DFT results

PBEsol gives Ca$_6$As$_2$Cl$_3$Br$_3$ [Pmmm] (ε$_{biax}$ = -4.5% in the (001) plane, all other strains zero) an average nearest-neighbor distance of 2.740 angstrom, a shortest Br nearest-neighbour distance of 2.733 angstrom and a first-shell Br bond distance (max.) of 2.894 angstrom. PBEsol predicts that a 2D form of InSbTe$_3$ has an average nearest-neighbor distance of 2.961 angstrom, a separation of the outermost nuclei along the surface normal of 7.056 angstrom, a cell length a of 4.245 angstrom and an average distance from the Te site to the atoms in its nearest-neighbour shell of 3.024 angstrom. PBE predicts that Cu$_2$SSe [P3m1] (+1.5% strain along [0001], no Poisson relaxation) has an average nearest-neighbor distance of 2.317 angstrom, a shortest S nearest-neighbour distance of 2.250 angstrom and a first-shell S bond distance (max.) of 2.422 angstrom. PBE gives Nb$_6$AsP$_5$ [Cm] (+2% strain along [001], no Poisson relaxation) an average nearest-neighbor distance of 2.559 angstrom, a shortest As nearest-neighbour distance of 2.615 angstrom and a first-shell As bond distance (max.) of 2.636 angstrom. PBEsol predicts that In$_2$PAs [P$\bar{4}$m2] ([001]–[100] shear strain: +4.5%) has an average nearest-neighbor distance of 2.565 angstrom, a shortest As nearest-neighbour distance of 2.603 angstrom and a first-shell As bond distance (max.) of 2.641 angstrom. PBE+D3(BJ) predicts that MoWS4 [P-6m2] (+1% biaxial strain in the (0001) plane, other dimensions held) has an average nearest-neighbor distance of 2.411 angstrom, a shortest W nearest-neighbour distance of 2.414 angstrom and a first-shell W bond distance (max.) of 2.414 angstrom. r²SCAN+rVV10 gives SnPd4Te5Se5 [P3m1] (-2.25% uniaxial strain along [1-100], other dimensions held) an average nearest-neighbor distance of 2.656 angstrom, a shortest Se nearest-neighbour distance of 2.544 angstrom and a first-shell Se bond distance (max.) of 2.581 angstrom. PBE predicts that GdLuGaAlO$_6$ [Cm] (lattice fixed to that of LuInGaAlO$_6$) has an average nearest-neighbor distance of 1.966 angstrom and a mean bond length between the Gd site and its 4 nearest neighbours of 2.212 angstrom.